Simulation summary

When ZrTiSn2S8 (C2/m) is calculated with PET-OMAD-S (machine-learned potential), the volume is 22.0 Å³ per atom.

We ran r2SCAN on In5Ga2AsSb6 (R3m) and found that its lattice constant a is 4.509 Å, its lattice constant c is 77.39 Å, its density is 5.554 g/cm³ and its mean distance to the nearest neighbour is 2.720 Å.

When MgB2GeO6 (R-3) (at 8 GPa) is calculated with PBEsol, the onset of strong absorption (10 per μm) is 5.895 eV, the reflectance at 589 nm is 9.339 %, the refractive index at 589 nm is 1.880, the extinction coefficient at 589 nm is 0.000, the refractive index at 193 nm is 2.270 and the extinction coefficient at 193 nm is 0.267.

When GaSeS (P-1) is calculated with LDA, the shear modulus (Hill average) is 19.00 GPa, the Young's modulus (Hill average) is 48.98 GPa and the Poisson's ratio (Hill average) is 0.289.